Simulation summary

Formula & System & Theory & Remark & Result \\
\hline
hydroxylated bixbyite Y$_{2}$O$_{3}$(111) surface with 3.1 bridging OH groups per nm² & surface Y atom (bonded to 5 O, and to N of the adsorbate; 1.1 Å below the adsorbate-free surface's top heavy atom) beside the adsorbed product of the step OH* + aniline → NHPh* + H2O, surface concentration Γ = 0.52 nm⁻² & HSE06 ΔSCF on r2SCAN+rVV10 geometries & its lab check passed, but had no case like this; its calibration, in a metal, may not carry over; the product may have lower forms; less sure for a transition metal in a compound & Y 3d5/2 XPS peak position on a binding-energy scale zeroed at the adsorbate-free surface's vacuum level and calibrated with one measured line 160.37 eV \\
gaseous tris(N,N'-diisopropylformamidinato)yttrium (Y(iPr-fmd)3) & Y atom (bonded to 6 N and 3 C), free molecule & RPBE ΔSCF on r2SCAN+rVV10 geometries & its lab check passed, but lacked some of these elements; its calibration, in a metal, may not carry over; less sure for a transition metal in a compound & Y 3d5/2 CEBE (vs. vacuum, calibrated to one measured line) 162.09 eV \\
gaseous tris(cyclopentadienyl)yttrium (YCp3) & Y atom (bonded to 15 C), free molecule & RPBE ΔSCF on r2SCAN+rVV10 geometries & its lab check passed, but lacked some of these elements; its calibration, in a metal, may not carry over; less sure for a transition metal in a compound & Y 3d5/2 CEBE (vs. vacuum, calibrated to one measured line) 162.52 eV \\